First-principles data

## zinc-blende GaSb (F-43m), Re on Ga's site
DD-RSH-CAM results
distance between Re and its nearest neighbor Sb in the 0 charge state: 2.56 angstrom
off-center displacement of Re (charge state 0): 0.05 angstrom
distance between Re and its nearest neighbor Sb in the -1 charge state: 2.54 angstrom
off-center displacement of Re (charge state -1): 0.12 angstrom